ordered CdGeP1.5As0.5 [No. 5], As-site C (C_{As}), 1 in 4 by r²SCAN (remark: doubtful) → substitution energy 3.0 eV
A15 AlNb3, Nb-site Rh (Rh_{Nb}), 1 in 24 by HSE06 → substitution energy -1.8 eV
GeSe6Ti [No. 2], Ti-site Zr (Zr_{Ti}), 1 in 4 by vdW-DF3-opt2 (remark: doubtful: it includes the strain energy of another functional's geometry) → substitution energy -0.6 eV
AgCl6Na2Sb [No. 146], Ag-site Mn (Mn_{Ag}), 1 in 4 by PBEsol → substitution energy 0.4 eV
Mo2SeTe3 [P2/m], As substituting for Se, 1 in 4 by MACE-MPA-0 (machine-learned potential) (remark: doubtful: it includes the strain energy of another functional's geometry) → substitution energy 1.3 eV
rock-salt NZr [No. 225], Zr-site Ce (Ce_{Zr}), 1 in 16 by r²SCAN+SOC (remark: doubtful: it includes the strain energy of another functional's geometry) → substitution energy 0.8 eV
CsCl-type InRh, Rh-site Na (Na_{Rh}), 1 in 16 by PBEsol → substitution energy 1.4 eV
CoFe3Nb2 [No. 166], Co-site Au (Au_{Co}), 1 in 4 by SevenNet-0 (machine-learned potential) → substitution energy 1.2 eV